Calculated properties

According to rev-vdW-DF2, substitutional Al on the S site in freestanding 2H-MoS2 monolayer has a lowest-energy charge state for a mid-gap Fermi level of 0.00 e.

According to HSE06 on r2SCAN+rVV10 geometries, the 180° domain wall on (100) in tetragonal PbTiO3 (at +1% biaxial strain across the polar axis) (remark: not checked against measurements) has a calculated band gap E_g (of a single domain, on the supercell's k-mesh) of 2.9 eV, a calculated band gap E_g (with the walls, on the supercell's k-mesh) of 3.0 eV, a ΔE_v (relative to single domain) of -0.05 eV and a conduction band minimum relative to that of a single domain of 0.03 eV.

At the r2SCAN level, zirconium oxide (space group No. 137) (tetragonal structure, in shear on (011) along [100], other stresses relaxed) shows a volumetric strain at a shear strain of 1.4% of 0.1 %, a volumetric strain at a shear strain of 2.4% of 0.2 %, a volumetric strain at a shear strain of 3% of 0.4 %, a volumetric strain at a shear strain of 3.5% of 0.5 %, a volumetric strain at a shear strain of 3.9% of 0.7 % and a volumetric strain at a shear strain of 4.4% of 1.0 %.

According to scalar-relativistic Hartree-Fock, a two-atom system of uncharged O and Zr in free space (lowest electronic state found, relative to the separate atoms) (remark: not checked against measurements) has an interaction energy ΔE_int at 0.45 Å of 902.1 eV, an interaction energy ΔE_int at 0.5 Å of 672.8 eV, an interaction energy ΔE_int at 0.6 Å of 387.6 eV, an interaction energy ΔE_int at 0.7 Å of 221.8 eV, an interaction energy ΔE_int at 0.8 Å of 125.2 eV and an interaction energy ΔE_int at 0.9 Å of 69.95 eV.

According to PBEsol, niobium metal (space group No. 229) (in tension along [110], other stresses relaxed) has a σ_true at 1% tensile strain of 0.62 GPa, a σ_true at 1.75% tensile strain of 0.94 GPa, a σ_true at 2.5% tensile strain of 1.12 GPa, a σ_true at 5% tensile strain of 3.41 GPa, a σ_true at 7.5% tensile strain of 6.43 GPa and a σ_true at 10% tensile strain of 9.89 GPa.

According to transition-state theory on HSE06-D3(BJ)//r2SCAN+rVV10, H2 adsorbed on a-TiO2 with 4.1 OH groups per nm² after chemisorption of Ru(DMBD)(CO)3 as Ru(DMBD)(CO)2* with loss of CO (1.46 nm² cell, gas at 10 Pa) (remark: not checked against measurements; one patch of a glass that a learned potential made) has a log10 θ_eq of the intact molecule at 250 °C, neglecting reactions of -6.5.

According to rev-vdW-DF2//r2SCAN+rVV10, the reaction OH(surface) + HCl(g) → Cl(surface) + H2O(g) on GaN(0001) with every outermost Ga singly capped (OH:H2O = 3:1), following OH → Cl ligand exchange at 2.9 nm⁻² (1.05 nm² cell) (remark: not checked against measurements; the polar slab has an unscreened field; the starting surface has a lower form) has a mean energy of reaction for building up this coverage from zero of -0.53 eV and a mean energy change of the reaction on going from 1.0 nm⁻² to this coverage of -0.49 eV.

According to PBEsol, HfO2:Sr (Pca2₁, 6.25% cation-site substitution, 3.12% of O sites vacant for charge balance) ((001) film at +2% biaxial strain, one quasi-random Hf30Sr2O62 cell) (remark: not checked against measurements) has a cell length a of 5.359 Å, a b lattice parameter of 5.123 Å and a lattice parameter c of 5.033 Å.

At the transition-state theory on ωB97M-V//r2SCAN+rVV10 level, the reaction WF6 → WF5* + F* at a full inhibitor layer of acetic acid (bound by AcOH + OH* → C2H3O2* + H2O; 3.4 per nm²) on amorphous SiO2 surface with an OH density of 4.1 nm⁻² (1.45 nm² cell, gas at 10 Pa) (remark: not checked against measurements; one patch of a glass that a learned potential made; other bonds change too; the product can fall back, so it assumes a further step that takes 1 s; the slab has a lower form; with estimated vibrations) shows a log10 of the site-normalised net rate (s⁻¹) at 250 °C, parallel reactions not considered of -12.4, a log10 of the site-normalised net rate (s⁻¹) at 400 °C, parallel reactions not considered of -12.8 and a log10 of the site-normalised net rate (s⁻¹) at 550 °C, parallel reactions not considered of -13.1.

According to B3LYP-D4/C-PCM, transition state 2 of the aqueous Si(NH2)2(OH)-N(SiH3)2 + H3PO4 reaction (Si-N cleavage, silicon nitride cluster model) (3 further explicit waters, etchant at 1 mol/L, associative path; at this point: H transfer) has a Si–N distance to the leaving group of 1.847 Å and an imag. freq. (abs. value) of 994 1/cm.

At the r2SCAN+rVV10 level, a neutral Sn atom on Ga's site in H-covered GaN(0001)-(2×2) surface with N adatoms (1.05 nm² cell) (remark: the dopant has lost some of that site's bonds; the polar slab has an unscreened field) shows an avg. Sn-host bond length (Sn in atomic layer 3) of 2.70 Å.

At the PBE0-D3(BJ)//ωB97X-D3(BJ) level, the gas-phase dissociative ionization e⁻ + SiH3(SMe) → SiH3 + SMe⁺ + 2 e⁻ (remark: not checked against measurements) shows a 0 K thermochemical limit for the reaction of 12.58 eV.

At the PBE0-D3(BJ) level, the gas-phase reaction Ir(EtCp)(C2H4)2 + NH3 → Ir(NH2)(C2H4)2 + EtCpH shows a size of the imaginary frequency along the reaction coordinate at the transition state of 393 1/cm, a breaking N-H bond length in the transition state of 1.706 Å, a breaking Ir-C bond length in the transition state of 3.269 Å, an interatomic distance between carbon and hydrogen in the transition state, for the bond that forms of 1.168 Å and an interatomic distance between iridium and nitrogen in the transition state, for the bond that forms of 2.048 Å.

According to ωB97M-V//ωB97X-D3(BJ), HfCl3(O2CH)⁻(g) → HfCl3(g) + O2CH⁻(g) (remark: not checked against measurements) has a reaction energy for dissociation at 0 K of 3.22 eV.

At the HSE06 level, an arsenic vacancy defect in cubic boron monoarsenide (space group No. 216) (in its lowest form at each charge) (remark: the same atoms are lower as another defect; not checked against measurements) shows a change in defect formation energy at -1.5% volumetric strain under hydrostatic deformation, charge state 0 of -40 meV, a change in defect formation energy at +1.5% volumetric strain under hydrostatic deformation, charge state 0 of 23 meV, a strain-induced change in formation energy of the defect in charge state 0, most favourable orientation, (001) biaxial strain of -2% of -204 meV, a strain-induced change in formation energy of the defect in charge state 0, most favourable orientation, (001) biaxial strain of +2% of -40 meV, an E_form(ε = -1%) − E_form(ε = 0), uniaxial σ ∥ [110], q = 0, lowest-energy orientation of -51 meV and an E_form(ε = +1%) − E_form(ε = 0), uniaxial σ ∥ [110], q = 0, lowest-energy orientation of -35 meV.

At the PBEsol ΔSCF on r2SCAN+rVV10 geometries level, a surface O atom (bonded to 3 Al, and to Hf of the adsorbate; 0.2 Å below the adsorbate-free surface's top heavy atom; one of 2 alike) beside the adsorbed product of the step HfCl4 → HfCl3* + Cl* on bare α-Al2O3 (0001) substrate (coverage 0.73 per nm²) (remark: its lab check passed, but had no case like this; the product may have lower forms) shows an O 1s core-level binding energy (CLBE, from the surface's pre-adsorption vacuum level, aligned to one measured peak) of 536.23 eV and an E_B(O 1s) − E_B(substrate O 1s) of 0.77 eV.

According to PBEsol, an interstitial indium atom in 3C-carborundum (space group No. 216) (in the lowest form on its migration path) (remark: not checked against measurements) has a trace of the relaxation volume tensor for q = +3, E_F at the VBM of 18.7 Å^3 and a charge-state +3 relaxation volume, Fermi level pinned to the conduction band edge of 16.8 Å^3.

According to r2SCAN + harmonic transition-state theory, a Ge dangling bond with three Ge back-bonds in the near-interface region of Ge(001) covered by Al2O3 (0.7 Å into the Ge from interface 1, the upper (001) face of Ge against Al2O3, total charge +1, reaction: among the atoms of Ge-H + H in a bond of the channel, a step that breaks Ge-Ge, Ge-H, Ge-O and Ge-H and forms Ge-Ge, Ge-O and O-H) (remark: one path at one site in one model; a more direct path may be much lower; more than one step, with one saddle converged; only H's modes are counted, with one too many at the saddle; no tunnelling; not checked against measurements) has a KIE (k_H/k_D) of the reverse reaction at 125 °C of 2.9 and a KIE (k_H/k_D) of the reverse reaction at 400 °C of 1.8.

At the harmonic transition-state theory on r2SCAN+rVV10//rev-vdW-DF2 level, the reaction SiH3Br* → SiH2Br* + H* on Mo(111) (remark: the same calculation in rev-vdW-DF2 missed its lab check on barriers; it probably has a faster way to split) shows a lg(k_fwd/s⁻¹) at 200 °C of 12.7, a lg(k_fwd/s⁻¹) at 300 °C of 12.8, a lg(k_fwd/s⁻¹) at 400 °C of 12.8, a log10 of the reverse rate coefficient in s⁻¹ per surface site at 300 °C, for unit coverages of the reacting species of 6.0 and a log10 of the probability of reaction per surface impingement from the gas at 300 °C of 0.0.

At the r2SCAN + Boltzmann transport with a constant mean free path level, ZrCuGe (space group No. 62) (r2SCAN structure, axes b < a < c) (remark: not checked against measurements) shows a [ρ(B) − ρ(0)]/ρ(0) (orbital, B ⊥ J, mean of three axes, Bλ = 100 T nm) of 1.7 %, a [ρ(B) − ρ(0)]/ρ(0) (orbital, B ⊥ J, mean of three axes, Bλ = 1000 T nm) of 45 %, a longitudinal orbital MR (three-axis average, field × mean free path = 100 T nm) of 1.0 % and a longitudinal orbital MR (three-axis average, field × mean free path = 1000 T nm) of 27 %.

According to scalar-relativistic Hartree-Fock, a two-atom system of uncharged B and Mg in free space (lowest electronic state found, relative to the separate atoms) (remark: not checked against measurements) has an interaction energy ΔE_int at 1.3 Å of 9.120 eV, an interaction energy ΔE_int at 1.4 Å of 6.364 eV, an interaction energy ΔE_int at 1.5 Å of 4.288 eV, an interaction energy ΔE_int at 1.6 Å of 2.785 eV, an interaction energy ΔE_int at 1.8 Å of 1.050 eV and an interaction energy ΔE_int at 2 Å of 0.038 eV.

At the ωB97M-V//ωB97X-D3(BJ) level, the gas-phase dissociative electron attachment e⁻ + Si(nPr)Cl3 → Si(nPr)Cl2 + Cl⁻ (remark: not checked against measurements) shows a 0 K thermochemical limit for the reaction of 1.30 eV.

At the ωB97M-V/SMD//B3LYP-D4 level, the second transition state of F⁻ attack on the SiO2 model cluster Si(OSiH3)(OH)2-OH in aqueous solution (Si–O cleavage pathway) (3 further explicit waters, etchant at 1 mol/L, associative path; at this point: Si-O breaks and 2 H transfers) shows a Wiberg bond index of the Si–O bond to the leaving group of 0.28, an IAO net charge q(Si) of the central atom of 1.92 e and an intrinsic atomic orbital (IAO) charge of the departing oxygen of -0.77 e.

According to r2SCAN, an interstitial fluorine atom in TiAlN2 (space group No. 141) (most stable site, F takes a site of N and pushes that atom out, F next to 2 Al and 3 Ti and 1 N, host N displaced off the lattice sites) has a smallest ħω of the three localized F modes in a rigid host lattice of 38 meV, a F vibrational energy ħω (middle of three modes, frozen host lattice) of 42 meV and a highest of the three localised-mode energies of fluorine (frozen host) of 53 meV.

At the r2SCAN+rVV10 level, the reaction O-H* + AlMe3 → O-AlMe2* + CH4 (AlMe3 = trimethylaluminium) on native copper oxide modeled as Cu2O(100) with 5.6 bridging OH nm⁻² (1.43 nm² cell) shows a H–C separation at the saddle point for the bond that forms of 1.51 Å, an Al–O separation at the saddle point for the bond that forms of 1.87 Å, an O–H separation at the saddle point for the bond that breaks of 1.17 Å, an Al–C separation at the saddle point for the bond that breaks of 2.11 Å, a lower bound on the imaginary frequency of the transition state of 1118 1/cm and a zero-point energy of the transition state less that of the separated reactants of -0.04 eV.

At the r2SCAN-D4//ωB97X-D3(BJ) level, the formation of the CF3CF2CHOH⁺/H⁻ ion pair in electron collisions with free C2F5CH2OH molecules (parent molecule: 2,2,3,3,3-pentafluoro-1-propanol) (remark: not checked against measurements) shows a 0 K thermochemical limit for the reaction of 11.39 eV.

At the r2SCAN+rVV10 on rescaled rev-vdW-DF2 geometries level, a single Ru_Si defect 4.4 Å beneath the Si-terminated t-MoSi2(112) surface (Ru relaxes off the site) (remark: the same calculation in rev-vdW-DF2 missed its lab check on pure metals) shows a substitution energy of Ru for Si relative to bulk Ru and bulk Si of 2.71 eV.

According to ωB97M-V//ωB97X-D3(BJ), H atom loss from gas-phase SiHClBr⁻ to give SiClBr⁻ (remark: not checked against measurements) has a reaction energy for dissociation at 0 K of 3.19 eV.

According to transition-state theory on optB88-vdW//r2SCAN+rVV10, tetrakis(dimethylamido)hafnium adsorbed on a full inhibitor layer of butanethiol (bound by BuSH + OH* → C4H9S* + H2O; 3.1 per nm²), less one molecule per cell, on amorphous Ta2O5 surface with an OH density of 4.7 nm⁻² (1.27 nm² cell) (remark: not checked against measurements; one patch of a glass that a learned potential made; the slab has a lower form; with estimated vibrations) has an Arrhenius activation energy of molecular desorption at 250 °C of 1.51 eV, a log10 k_des (k_des in s⁻¹) for desorption of the intact molecule at 150 °C of 5.8, a log10 k_des (k_des in s⁻¹) for desorption of the intact molecule at 250 °C of 9.2 and a log10 k_des (k_des in s⁻¹) for desorption of the intact molecule at 350 °C of 11.6.

At the LAK on r2SCAN geometries level, an O atom (bonded to 2 In and 1 Ga at 1.82 to 2.18 Å) in amorphous InGaZnO4 of low density (5.53 g/cm³) (defect-free, quenched sample 4) (remark: such values missed their lab check; a learned potential made the glass) shows a NQCC C_Q for ¹⁷O of 3.66 MHz.

According to RPBE, an isolated Mo adatom on Co(0001) whose top layer contains Ni at a fraction of 1/4 (remark: not checked against measurements; functionals disagree on its spin; the added element's arrangement is assumed) has a minimum activation energy for surface diffusion by hopping of 0.533 eV.

At the r2SCAN on HSE06 geometries level, an aluminum substitutional complexed with an interstitial nickel atom in elemental silicon-I (charge 0, spin 1/2, about Cs symmetry, nucleus: Ni with 5 Si at 2.31 to 2.38 Å and 1 Al at 2.36 Å, part of the defect and with the most spin) (remark: not checked against measurements; rough, as it's sensitive to the k-mesh) shows an eQV_zz/h for ⁶¹Ni of -6.29 MHz.